DFT results

* bare Al(111), O atom (bonded to C and Si; O-C 1.44 Å, O-Si 1.61 Å; one of 2 alike) of intact adsorbed Si(OEt)4, coverage 0.91 per nm²: PBEsol ΔSCF on r2SCAN+rVV10 geometries (remark: its lab check passed, but had no case like this; the hole is probably overscreened in this small cell) core-level O 1s binding energy (from the Fermi level, calibrated to one measured line) 533.60 eV
* bare β-Si3N4(0001), O atom (in OH; bonded to H, and to Si of the surface; donating an H bond to N; one of 2 alike) of reacted H2O2 (split into 2 × OH (on Si)), coverage 0.67 per nm²: r2SCAN ΔSCF on r2SCAN+rVV10 geometries (remark: its lab check passed, but had no case like this; the surface is metastable, as it has a lower form; other products may be lower) core-level O 1s binding energy (from the vacuum level of the adsorbate-free surface, calibrated to one measured line) 536.53 eV
* F-terminated amorphous HfO$_{2}$ (6.7 F nm⁻²), surface O atom (bonded to 3 Hf, and to Ti of the adsorbate; 3.2 Å below the adsorbate-free surface's top heavy atom) beside intact adsorbed TiCl4, coverage 0.84 per nm²: r2SCAN ΔSCF on r2SCAN+rVV10 geometries (remark: its lab check passed, but had no case like this; one small patch, and a learned potential made the glass; the surface is metastable, as it has a lower form; a bond of the surface opens) core-level O 1s binding energy (from the vacuum level of the adsorbate-free surface, calibrated to one measured line) 535.91 eV, core-level O 1s binding-energy shift (relative to the substrate's own line) 0.28 eV, initial-state part of the O 1s shift (relative to the substrate's own line) 0.53 eV, final-state (screening) part of the O 1s shift (relative to the substrate's own line) -0.25 eV
* bare α-Al$_{2}$O$_{3}$ (0001) substrate, surface O atom (bonded to 3 Al, and to In of the adsorbate; 0.1 Å below the adsorbate-free surface's top heavy atom; one of 3 alike) beside intact adsorbed InCl3, coverage 0.73 per nm²: PBEsol ΔSCF on r2SCAN+rVV10 geometries (remark: its lab check passed, but had no case like this) core-level O 1s binding energy (from the vacuum level of the adsorbate-free surface, calibrated to one measured line) 536.25 eV, core-level O 1s binding-energy shift (relative to the substrate's own line) 0.79 eV
* Ge(100)-2×1 surface saturated with H–Ge–Ge–OH dimers, all oriented the same way within a row, surface O atom (bonded to Ge, and to Hf of the adsorbate; 0.1 Å above the adsorbate-free surface's top heavy atom) beside reacted HfCp(NMe2)3 (turned into C11H24HfN3 (with H from the slab, on O)), coverage 0.78 per nm²: PBEsol ΔSCF on r2SCAN+rVV10 geometries (remark: its lab check passed, but had no case like this; other products may be lower) core-level O 1s binding energy (from the vacuum level of the adsorbate-free surface, calibrated to one measured line) 534.61 eV
* α-cristobalite SiO$_{2}$(101) surface with 4.9 single silanol groups per nm², surface O atom (bonded to 2 Si, and to Sr of the adsorbate; 1.8 Å below the adsorbate-free surface's top heavy atom) beside reacted Sr(C5Me5)2 (split into C10H15Sr (on O) and C10H16 (with H from the slab, with no bond to the surface)), coverage 0.61 per nm²: r2SCAN ΔSCF on r2SCAN+rVV10 geometries (remark: its lab check passed, but had no case like this; other products may be lower) core-level O 1s binding energy (from the vacuum level of the adsorbate-free surface, calibrated to one measured line) 538.43 eV, core-level O 1s binding-energy shift (relative to the substrate's own line) 0.45 eV, initial-state part of the O 1s shift (relative to the substrate's own line) 0.59 eV, final-state (screening) part of the O 1s shift (relative to the substrate's own line) -0.14 eV
* hydroxylated monoclinic ZrO2(-111), with 4.5 bridging OH per nm², surface O atom (bonded to Zr, and to Zr of the adsorbate; 0.6 Å above the adsorbate-free surface's top heavy atom; one of 2 alike) beside the adsorbed product of the step O-H* + (O)2Zr(NMe2)2* → (O)3Zr(NMe2)* + HNMe2 (earlier: Zr(NMe2)4 binds at O-H and loses NMe2 as HNMe2, then the grafted group loses NMe2 as HNMe2 to another O-H), coverage 0.75 per nm²: HSE06 ΔSCF on r2SCAN+rVV10 geometries (remark: its lab check passed, but had no case like this; the product may have lower forms) core-level O 1s binding energy (from the vacuum level of the adsorbate-free surface, calibrated to one measured line) 533.76 eV, core-level O 1s binding-energy shift (relative to the substrate's own line) -0.88 eV
* hydroxylated anatase TiO2(001), with 4.7 terminal OH per nm², surface O atom (bonded to 2 Ti, and to Ti of the adsorbate; 1.1 Å below the adsorbate-free surface's top heavy atom) beside the adsorbed product of the step O-TiBr3* + H2O → O-TiBr2(OH)* + HBr (earlier: TiBr4 binds at O-H and loses Br as HBr), coverage 0.78 per nm²: HSE06 ΔSCF on r2SCAN+rVV10 geometries (remark: its lab check passed, but had no case like this; the real surface's full reconstruction is left out; the product may have lower forms) core-level O 1s binding energy (from the vacuum level of the adsorbate-free surface, calibrated to one measured line) 535.90 eV, core-level O 1s binding-energy shift (relative to the substrate's own line) 0.15 eV
* amorphous HfO2 between TiN(001) electrodes, O atom (bonded to 2 Hf at 2.03 to 2.17 Å and 1 Ti at 2.15 Å; bonded to the added Ti; 4.3 Å into the amorphous HfO2 from the electrode's outer plane) at Ti on Hf's site (2.1 Å into the amorphous HfO2 from the electrode's outer plane) in a stack: PBEsol ΔSCF on r2SCAN geometries (remark: atoms' shifts narrowly missed their lab check; one small model of the interface; the stack has a lower, rebuilt form; the oxide's binding energies are probably too high) core-level O 1s binding energy (from the Fermi level, calibrated to one measured line) 531.09 eV
* clean β-Ga$_{2}$O$_{3}$(010) surface, surface O atom (bonded to Ga, and to Ti of the adsorbate; 0.8 Å above the adsorbate-free surface's top heavy atom) beside the adsorbed product of the step TiCl4 → TiCl3* + Cl*, coverage 0.73 per nm²: r2SCAN ΔSCF on r2SCAN+rVV10 geometries (remark: its lab check passed, but had no case like this; the surface is metastable, as it has a lower form; the product may have lower forms) core-level O 1s binding energy (from the vacuum level of the adsorbate-free surface, calibrated to one measured line) 536.75 eV, core-level O 1s binding-energy shift (relative to the substrate's own line) 0.41 eV, initial-state part of the O 1s shift (relative to the substrate's own line) 0.76 eV, final-state (screening) part of the O 1s shift (relative to the substrate's own line) -0.35 eV
* clean Ru(0001), O atom (bonded to C and Hf, and to Ru of the surface; one of 3 alike) of intact adsorbed Hf(OtBu)4, coverage 0.63 per nm²: PBEsol ΔSCF on r2SCAN+rVV10 geometries (remark: its lab check passed, but had no case like this) core-level O 1s binding energy (from the Fermi level, calibrated to one measured line) 531.02 eV
* clean Cu(111), O atom (bonded to 3 Cu of the surface) of the adsorbed product of the step OH* → O* + H* (earlier: OH is adsorbed alone), coverage 1.14 per nm²: RPBE ΔSCF on r2SCAN+rVV10 geometries (remark: the product may have lower forms) core-level O 1s binding energy (from the Fermi level, calibrated to one measured line) 528.79 eV
* Ir(111), with a quarter layer of O in fcc hollows (2×2), surface O atom (bonded to Ir, and to C of the adsorbate; 0.8 Å above the adsorbate-free surface's top heavy atom) beside intact adsorbed C2H2, coverage 0.98 per nm²: r2SCAN ΔSCF on r2SCAN+rVV10 geometries (remark: a bond of the surface opens) core-level O 1s binding energy (from the Fermi level, calibrated to one measured line) 531.01 eV